DFT results

Crystal; Symmetry; Case; Theory; Hole mass (harmonic mean over directions) [m_e]
K₂Ga₂As₃; P2₁/c; uniaxial strain ε = +2.25% along [100]; GAM; 0.389